Calculated properties

K2Na4Co2O5 (#136)
functional: r2SCAN+U
remark: has imaginary modes
most imaginary phonon frequency: -36 cm^-1
ω_max: 717 cm^-1
frequency of the highest longitudinal optical (LO) mode at the Γ point: 715 cm^-1

GdZnSn2 (#129)
functional: r²SCAN
slope of ω(P) for the highest-energy phonon: 4.1 cm-1/GPa
Grüneisen parameter of the highest-frequency mode: 1.50
lowest mode gamma of vibrations at 50 cm-1 or higher: 1.4
elastic bulk modulus: 63 GPa